- reaction Co(tmeda)Cl2* → Co(CH3N(CH3)CH2CHN(CH3)CH3)Cl2* + H* on Si-terminated CoSi2(111) precovered with 8.1 Cl per nm², 1.49 nm² cell, tmeda: tetramethylethylenediamine: harmonic transition-state theory on rev-vdW-DF2 (remark: this method missed its lab check on clean surfaces' barriers; the barrier may be far too high, as the path may not begin at the reactant's lowest pose; the surface itself rearranges; may be too fast, as any rise to the separated fragments isn't counted) log10 of the reaction probability per collision from the gas (300 °C, if the layer doesn't block it) -17.1
- silanol-terminated SiO2 (α-cristobalite, (101) face) with 4.9 single ≡Si–OH sites per nm², N atom (in a molecule with no bond to the surface; bonded to 2 C and W; accepting an H bond from O; one of 2 alike) of intact adsorbed W(NtBu)2(NMe2)2, coverage 0.61 per nm²: PBEsol ΔSCF on r2SCAN+rVV10 geometries (remark: not checked against measurements) core-level N 1s binding-energy shift (relative to N bonded to 2 C and W in gaseous W(NtBu)2(NMe2)2) 0.55 eV
- amorphous In-Ga-Zn oxide (In:Ga:Zn = 1:3:2), O atom (bonded to 2 Ga and 1 Zn; to 2 Ga and 2 Zn without the defect; 2.10 Å from the defect) at an O vacancy (charge 0; the missing O was bonded to 2 Ga and 2 Zn; nearest metals Zn at 1.5 Å, Ga at 1.5 Å, Zn at 2.3 Å, Ga at 2.3 Å and Ga at 3.5 Å): LAK on r2SCAN geometries (remark: such values missed their lab check; a learned potential made the glass) quadrupole coupling C_Q of ¹⁷O 5.19 MHz
- H-free amorphous silicon oxycarbide with 9 at.% C (Si42C10O64 model), reaction Si-O + HBr → Si-Br + H-O of one molecule with one Si-O bond, at one 1.68 Å bond picked for a low transition state, with the attacked Si bonded to 3 O and 1 C, and the leaving O to 2 Si at an angle of 125° to the bond: r2SCAN+rVV10 (remark: barely checked against measurements; the glass is a bond-switching model; probably about 0.2 eV too low, to judge by coupled cluster on molecules) transition-state energy (relative to the free gas and the empty glass) 0.11 eV, activation barrier (from the molecule's lowest state beside the bond) 0.62 eV
- amorphous In-Ga-Zn oxide (In:Ga:Zn = 2:1:3), H atom (of a hydroxyl; nearest O at 0.985 and 2.54 Å; its O has Zn at 2.06 Å (which has 4 O), In at 2.17 Å (5 O), In at 2.50 Å (6 O); H at 1.62 Å) at two interstitial H from a split H2 (charge 0; as one H on metal and a hydroxyl; the metals nearest to either H are Zn at 1.7 Å, Zn at 1.8 Å, Zn at 2.2 Å, In at 2.6 Å and In at 2.8 Å): HSE06 on r2SCAN geometries (remark: such values missed their lab check, which had only other elements; a learned potential made the glass) quadrupole coupling C_Q of ²H 0.243 MHz, field-gradient asymmetry η 0.07
- Ge-doped orthorhombic Pbcn Hf0.75Zr0.25O2 with 3.12% of cation sites doped, stress-free, one quasi-random Hf23Zr8GeO64 cell: HSE06 on r2SCAN+rVV10 geometries (remark: not checked against measurements) energy relative to the polar Pca21 phase -6.0 meV per formula unit
- cubic yttrium sesquioxide, Sc(Y) center, on the Y site with 6 O neighbours at a mean 2.28 Å, net spin 0 μB at charge 0 and 1 μB at charge -1: HISS + one-dimensional multiphonon theory with HSE06 coupling (remark: from an extrapolated curve; such values missed their lab check badly, and real capture can be far faster) direct multiphonon capture cross-section at 300 K (electron capture at charge 0) 2.9e-17 cm²
- Te-doped GaP (F-43m, 6.25% of P sites substituted, 1.5×10²¹ cm⁻³), periodic array of neutral dopants, at the undoped r2SCAN lattice, no spin-orbit coupling: HSE06 on r2SCAN geometries (remark: this method missed its lab check) calculated change in the band gap on doping (between the host-like band edges) -0.171 eV
- reaction Ni(Cp)* → Ni* + (Cp)* on Ni/Si-terminated NiSi(010) (axes b < a < c): harmonic transition-state theory on optB88-vdW//rev-vdW-DF2 (remark: the same calculation in rev-vdW-DF2 missed its lab check on barriers) log10 of the forward rate constant in s⁻¹ (200 °C) 5.7, log10 of the forward rate constant in s⁻¹ (300 °C) 6.9, log10 of the forward rate constant in s⁻¹ (400 °C) 7.8, log10 of the backward rate constant in s⁻¹ (300 °C, per site at unit coverages) 5.3
- Si adatom on free-standing monolayer WSi2N4: HSE06 (remark: such values missed their lab check) transition level above valence band (+1/0) 0.44 eV, transition level below conduction band (+1/0) 2.19 eV, transition level relative to the vacuum level (+1/0) -5.04 eV, transition level above valence band (0/-1) 2.17 eV, transition level below conduction band (0/-1) 0.46 eV, transition level relative to the vacuum level (0/-1) -3.31 eV
- substitutional zinc (Zn_Hf) near the interface in an amorphous HfO2-on-InGaZn4O7 stack, both layers amorphous, 1.9 Å into the amorphous HfO2 from interface 2, at a site bonded to 8 O, Fermi level at the VBM of amorphous InGaZn4O7, against hcp Zn and hcp Hf: HSE06 (remark: one site in one model; a charge may be bound only by the small cell; a hybrid's energy for a metal is a doubtful reference; not checked against measurements) formation energy (charge -1) 11.13 eV
- Si–Si scission by aqueous HF/H3O⁺ in SiH2(OH)-SiH3 (Si cluster model), 3 further explicit waters, etchant at 1 mol/L, its parts already together, an alternative to the lowest path found, associative path: DLPNO-CCSD(T)/CBS//B3LYP-D4 plus ωB97M-V/SMD solvation (remark: this method missed its lab check) Gibbs energy barrier at 25 °C (largest rise from the reactants or any minimum reached first) 116.8 kJ/mol
- ferroelectric orthorhombic hafnium(IV) oxide, Ti(Hf)-Va(O), charge -2, spin 1, on the O site with 4 Hf at a mean 2.18 Å, about C1 symmetry, nucleus: Hf with 6 O at 2.06 to 2.22 Å, 3.21 Å from the atom with the most spin: PBEsol on HSE06 geometries (remark: hardly checked against measurements for such a metal; the electron may be partly the host's own; the isotropic part lacks core polarization) isotropic ¹⁷⁷Hf hyperfine coupling a -5.09 MHz, axial ¹⁷⁷Hf hyperfine coupling b (A∥ = a + 2b) 0.55 MHz
- clean Cu2O(111), C atom (bonded to O and 2 C, and to O of the surface) of intact adsorbed hexafluoroacetylacetone (enol), coverage 0.81 per nm²: r2SCAN on r2SCAN+rVV10 geometries (remark: another termination may be more stable; the surface is metastable, as it has a lower form; includes a rearrangement of the slab; at best metastable, as a reacted form is lower) Bader charge of C (ground state) 1.07 e
- 4H-carborundum (P63mc, No. 186), N(C)-O(C), on the hexagonal site of C and the quasi-cubic site of C, net spin 0 μB at charge +1 and 1 μB at charge 0, in a metastable form at charge +1: r²SCAN (remark: one charge is never the lowest (negative U); this method missed its lab check) transition level above valence band (+1/0) 2.46 eV, transition level below conduction band (+1/0) 0.15 eV
- Sc/W co-substituted HfO2 (monoclinic, P21/c) with cation fractions of 12.5% and 6.25%, respectively, stress-free, one quasi-random Hf26Sc4W2O64 cell: r2SCAN+rVV10 effective coordination number of Sc 6.6, mean bond length of Sc 2.145 Å, effective coordination number of Hf 6.7, mean bond length of Hf 2.121 Å, effective coordination number of W 6.2, mean bond length of W 1.967 Å
- bromine-passivated Si(100)-2×1 surface with one bromine atom on each dimer atom, etch step (*Si)SiBr3 + Cl2(g) → *SiCl + SiBr3Cl(g) (Cl2 breaking the last Si-Si back bond; once the site has reacted with 2 Br2), 1.18 nm² cell: r2SCAN+rVV10 (remark: includes the strain of a crowded layer; may include the relief of strain in an etched pit) length of the new Si-Cl bond in the product 2.05 Å
- single Ca atom on freestanding 1T-HfS2 monolayer with one S vacancy in the top S layer, at the transition state for passing through: r2SCAN+rVV10 (remark: the spin state depends on the k-mesh) Hirshfeld moment of Ca 0.00 μB, net spin moment 0.0 μB
- N3Nb4 (I4/mmm, No. 139), Mn diffusion via vacancies, on Nb's site, paired with a vacancy of Nb: r²SCAN Bader charge of Mn (in the lowest state) 0.95 e, magnetic moment of Mn (in the lowest state) 3.95 μB, relaxation volume (in the lowest state) -4.1 Å³, shortest Mn-N distance (in the lowest state) 2.20 Å
- In-Ga-Zn oxide (amorphous, 5:1:6 metal atomic ratio), Ga atom (bonded to 4 O at 1.82 to 1.88 Å), defect-free, quenched sample 6: LAK on r2SCAN geometries (remark: such values missed their lab check; a learned potential made the glass) quadrupole coupling C_Q of ⁷¹Ga -9.1 MHz
- aluminium nitride (AlN), Ge(Al)-Ge(Al), charge +1, spin 1/2, about Cs symmetry, nucleus: Ge with 4 N at 1.82 to 1.89 Å, part of the defect, 3.22 Å from the atom with the most spin: r2SCAN on HSE06 geometries (remark: this charge is never the stable one) quadrupole coupling eQVzz/h of ⁷³Ge -8.77 MHz, net spin on the atom (in its Voronoi cell) 0.018 electrons
- amorphous InGaZnO4, nearest metal to an H on metal at interstitial H (charge -1): LAK ΔSCF on r2SCAN geometries (remark: not checked against measurements; a learned potential made the glass; without the cell's charged background, about 0.2 eV higher per unit of positive charge; some sites include a lasting rearrangement of the glass; most sites probably have a lower form) core-level Zn 2p binding-energy shift (relative to its element's mean in the defect-free film, lowest of 31 sites where that is Zn) -0.54 eV, core-level Zn 2p binding-energy shift (relative to its element's mean in the defect-free film, highest of 31 sites where that is Zn) 0.50 eV, core-level Zn 2p binding-energy shift (relative to its element's mean in the defect-free film, mean over the 19 sites where it's bonded to 3 O and 1 H) 0.00 eV
- fluorinated wurtzite ZnO(10-10), with 11.9 F per nm², C atom (bonded to 3 H and Si; one of 3 alike) of intact adsorbed SiMe3(NMe2), coverage 0.75 per nm²: r2SCAN+rVV10 (remark: the surface is metastable, as it has a lower form; a bond of the surface opens) bond length C-H 1.09 Å, bond length C-Si 1.86 Å, height above the adsorbate-free surface's top heavy atom 2.4 Å
- amorphous Ga-Zn oxide (Ga:Zn = 5:1), O atom (bonded to 3 Ga; to 4 Ga without the defect; 2.87 Å from the defect) at an O vacancy holding one H (charge +1; as H on metal; the missing O was bonded to 3 Ga and 1 Zn; nearest metals Ga at 1.7 Å, Ga at 2.1 Å, Ga at 2.3 Å, Zn at 2.8 Å and Ga at 3.5 Å): r²SCAN (remark: not checked against measurements; a learned potential made the glass; without the cell's charged background, about 0.2 eV higher per unit of positive charge; with the core hole its sign may differ) initial-state O 1s binding-energy shift (relative to its element's mean in the defect-free film) -0.18 eV, initial-state O 1s binding-energy shift (relative to the same atom without the defect) 0.04 eV
- one NO molecule on free-standing graphene with a six-atom hole (one ring) whose 6 rim atoms each carry one H: transition-state theory on rev-vdW-DF2 on r2SCAN+rVV10 geometries (remark: not checked against measurements; a lower site may be missing; rough, by a factor of ten or more; no tunnelling) log10 of the rate of crossing the barrier through the sheet in s⁻¹ (per opening, from the gas at 1 bar, 25 °C) -16.4, log10 of the rate of crossing the barrier through the sheet in s⁻¹ (per opening, from the gas at 1 bar, 400 °C) -4.6
- gallium mononitride (GaN), Ge(Ga)-Va(Ga), net spin 1 μB at charge -1 and 0 μB at charge -2: r²SCAN (remark: such energies were too low in their lab check) vertical emission energy if radiative (electron capture at charge -1) 0.42 eV, vertical photoionization energy (electron release from charge -2) 1.29 eV, vertical emission energy if radiative (hole capture at charge -2) 1.07 eV, vertical photoionization energy (hole release from charge -1) 1.94 eV
- Mg3CdTe4 (P-43m), Ga on Mg's site, an ordered alloy: DD-RSH-CAM distance from the Ga atom to its nearest neighbour, Te (charge 0) 2.82 Å, displacement of the Ga atom from the lattice site (charge 0) 0.01 Å, distance from the Ga atom to its nearest neighbour, Te (charge -1) 2.88 Å, displacement of the Ga atom from the lattice site (charge -1) 2.00 Å
- reaction Cu(acac)* → Cu(CH3C(O)CHC(CH2)O)* + H* on Al/Cu-terminated η2-CuAl(001) (axes b < c < a), acac: acetylacetonate: rev-vdW-DF2 C-H distance in the transition state (breaking bond) 1.62 Å, magnitude of the transition state's imaginary frequency (rigid slab) 756 cm-1, net Bader charge on the adsorbate in the transition state -1.96 e, zero-point correction to the forward barrier -0.16 eV
- β-gallium sesquioxide, S(O)-Va(Ga), on the Ga site with 4 O neighbours at a mean 1.84 Å and the O site with 3 Ga neighbours at a mean 1.91 Å, net spin 1 μB at charge -2 and 0 μB at charge -3: r²SCAN (remark: one charge is never the lowest (negative U); the host also self-traps holes; such values missed their lab check) emission width at 0 K (hole capture at charge -3) 0.46 eV
- a-TiSi2O6, one triplet O2 molecule: r2SCAN on r2SCAN+rVV10 geometries (remark: not checked against measurements; a learned potential made the glass; the search can miss sites where the gas takes an electron or reacts) solution energy at the lowest site (from the free gas, negative if bound, median over 5 cells) -0.10 eV
- bare, unpassivated (101) surface of the anatase polymorph of TiO2, surface O atom (bonded to 3 Ti, and to Ta of the adsorbate; 0.5 Å below the adsorbate-free surface's top heavy atom) beside the adsorbed product of the step Ta(NMe2)5 → Ta(NMe2)4* + NMe2*, coverage 0.86 per nm²: r2SCAN ΔSCF on r2SCAN+rVV10 geometries (remark: its lab check passed, but had no case like this; the product may have lower forms) core-level O 1s binding energy (from the vacuum level of the adsorbate-free surface, calibrated to one measured line) 535.88 eV, core-level O 1s binding-energy shift (relative to the substrate's own line) 0.29 eV, initial-state part of the O 1s shift (relative to the substrate's own line) 0.24 eV, final-state (screening) part of the O 1s shift (relative to the substrate's own line) 0.05 eV
- 6-atom Sb nucleus on an Ag(111) substrate, lowest form found, unreacted with the surface: r2SCAN+rVV10 (remark: this method missed its lab check; a larger cell may hold a lower, longer shape) binding energy per atom against isolated adatoms (positive if bound) 0.42 eV, energy to detach one atom as an isolated adatom 0.34 eV, binding energy per atom against free atoms (positive if bound) 3.11 eV, energy to split into adsorbed clusters of 4 and 2 atoms 0.29 eV, energy to split into adsorbed clusters of 3 and 3 atoms 0.00 eV